Crystal, System, Theory, Remark, Initial-state O 1s core-level shift (CLS) from the mean O binding energy in the defect-free film [eV], Initial-state oxygen 1s core-electron binding energy minus that of the same atom without the defect [eV]
InGaZnO4 quenched into the amorphous state at 270 K ps⁻¹, "O atom (bonded to 1 In and 2 Ga; 3.89 Å from the defect) at interstitial H (charge +1; as a hydroxyl; nearest metals Ga at 2.4 Å, Zn at 2.6 Å, Ga at 2.6 Å, In at 2.7 Å and In at 2.7 Å)", r2SCAN, "not checked against measurements; a learned potential made the glass; without the cell's charged background, about 0.2 eV higher per unit of positive charge; with the core hole its sign may differ", -0.13, 0.07